HfTi2GeO8 [Imm2, #44]
functional: DSH
calculated E_gap: 4.05 eV

SrGa4 [Fmmm, #69]
functional: HSE12s
calculated E_gap: 0.00 eV

LaPbSOCl [Pm, #6]
functional: HSE12
calculated E_gap: 3.50 eV

Hf5Ru3 [P4/mmm]
functional: r²SCAN
calculated E_gap: 0.00 eV

half-Heusler ScPtSb
functional: HSE
calculated E_gap: 0.95 eV

Ba3SrO3 [R3m, #160]
functional: evGW0@r²SCAN
calculated E_gap: 0.66 eV

Nb3Te2 [I4/mmm, #139], +1% (001) biaxial strain
functional: HSE06+D3(BJ)
calculated E_gap: 0.00 eV

CaBiS2Br [C2/m, #12], +3% biaxial strain parallel to (010), zero out-of-plane strain
functional: r²SCAN+rVV10
calculated E_gap: 2.22 eV